CdIn2SiO6 (R3) by r²SCAN -> electron effective mass 0.23 m_e
Cu2GaAlO4 (P-3m1, #164), +1.6% biaxial strain in the (0001) plane by r²SCAN -> electron effective mass 0.56 m_e
MgAg2ZrSe4 (I-4), on the lattice of MgAg2TiSe4 by GGA-PBEsol -> electron effective mass 0.69 m_e
SrCaSnPbTe4 (P2/m, #10), +3% uniaxial strain along [010] by MVS -> electron effective mass 0.28 m_e
Zn4ScAlO7 (P6_3/mmc, #194) by mBJ -> electron effective mass 0.43 m_e
CsIF6 (R-3, #148) by GGA-PBEsol -> electron effective mass 2.43 m_e
Cd3Mg2Te5 (R3m, #160), +0.8% biaxial strain in the (0001) plane by GGA-PBEsol -> electron effective mass 0.10 m_e
Mg4CdHgZn2Se8 (Pm, #6) by GGA-PBEsol -> electron effective mass 0.11 m_e
K2Sb2SSe3 (P1), at 8 GPa by HSE -> electron effective mass 0.31 m_e
HfH2Se2 (C2/m, #12) by TASK (remark: doubtful) -> electron effective mass 0.55 m_e
ZrCr2MnO8 (Cm) by HSE (remark: doubtful) -> electron effective mass 2.19 m_e
CaCu2O2 (I4_1/amd, #141) by r²SCAN (remark: doubtful) -> electron effective mass 0.26 m_e
LiCaFeO3 (C2) by GGA-PBEsol (remark: doubtful: it relaxed to a cell whose proportions differ from the given one's by over 8%) -> electron effective mass 4.43 m_e
Mg2LaTaO6 (R-3) by GGA-PBEsol (remark: doubtful) -> electron effective mass 1.11 m_e
K5AgO2Se (P4/mmm, #123), +1% uniaxial strain along [001] by DFT-LDA -> electron effective mass 0.48 m_e
C4H5Br3O3 (P-1, #2), at 6 GPa by rVV10 -> electron effective mass 1.09 m_e
K2LaYO4 (P2/m, #10) by r²SCAN (remark: doubtful) -> electron effective mass 0.75 m_e
Cd2Al3GaTe8 (C2) by r²SCAN -> electron effective mass 0.50 m_e
BaSi7P10 (P1), +1.6% biaxial strain in the (001) plane by SCAN (remark: doubtful) -> electron effective mass 0.36 m_e
TiRhCoGe (R3m, #160), -1.6% biaxial strain in the (0001) plane by GGA-PBEsol (remark: doubtful: the gap is so narrow that the bands may be inverted) -> electron effective mass 0.61 m_e
InAlS2 (C2/c, #15) by MGGAC -> electron effective mass 0.15 m_e
MgHg4SeTe4 (Imm2) by HSE -> electron effective mass 0.04 m_e
K3AlF6 (R-3, #148) by PBEsol+D3(BJ) -> electron effective mass 0.54 m_e
LaLuAl2O6 (P4/mmm, #123), at 12 GPa by r²SCAN -> electron effective mass 0.49 m_e
C4H2N4S4 (C2/c, #15), at 3 GPa by DFT-LDA (remark: doubtful) -> electron effective mass 2.03 m_e
HfTiMo2O10 (P-1, #2) by GGA-PBEsol -> electron effective mass 1.03 m_e
Ba2OsN2 (I4/mmm, #139) by HSE -> electron effective mass 0.22 m_e
C34H22S4 (C2/m, #12), at 0.5 GPa by SCC-DFTB+LJ (tight binding) (remark: doubtful) -> electron effective mass 5.89 m_e
Cd2GeSe4 (I-4, #82) by GGA-PBEsol -> electron effective mass 0.10 m_e
zinc-blende PbTe by GGA-PBEsol -> electron effective mass 0.47 m_e [measured: PbTe (halite, Fm-3m): electron mass = 0.21 m_e (density-of-states)]
CsAgPtF6 (P312) by HSE (remark: doubtful) -> electron effective mass 3.37 m_e
In2AlPAs2 (P3m1, #156), at 3 GPa by HSE -> electron effective mass 0.10 m_e